DFT results

According to HSE06, the N–N complex (N_O–N_O) in rutile GeO2 (P4_2/mnm) (charge 0, spin 1, about C2h symmetry, nucleus: Ge with 5 O at 1.86 to 1.92 Å and 1 N at 1.91 Å, 1.91 Å from the atom with the most spin, mean of 4 alike) has a quadrupole coupling eQVzz/h of ⁷³Ge of 33.0 MHz, a field-gradient asymmetry η of 0.48, a net spin on the atom (in its Voronoi cell) of -0.006 electrons, a net s spin on the atom (in its PAW sphere) of -0.006 electrons, a net p spin on the atom (in its PAW sphere) of -0.009 electrons and a net d spin on the atom (in its PAW sphere) of 0.002 electrons.